Simulation summary

In-Ga-Zn oxide (amorphous, 3:2:1 metal atomic ratio), O atom (bonded to 3 In and 1 Ga; 3.08 Å from the defect) at interstitial H (charge -1; as a hydroxyl; nearest metals Ga at 2.3 Å, In at 2.3 Å, In at 2.6 Å, In at 2.9 Å and Ga at 2.9 Å) | r2SCAN (remark: such values missed their lab check; a learned potential made the glass; it may ionize in a larger cell; metals trap two of the electrons, and in HSE06 such forms are almost never as stable as charge +1) | oxygen-17 quadrupolar coupling C_Q 2.79 MHz | η (EFG) 0.72
amorphous In-Ga oxide (In:Ga = 1:1), O atom (bonded to 3 In; 3.34 Å from the defect) at interstitial H (charge -1; as H on metal; nearest metals Ga at 1.5 Å, In at 2.3 Å, Ga at 3.2 Å, In at 3.3 Å and Ga at 3.3 Å) | HSE06 on r²SCAN geometries (remark: such values missed their lab check; a learned potential made the glass; usually not the lowest form at this charge) | oxygen-17 quadrupolar coupling C_Q 6.15 MHz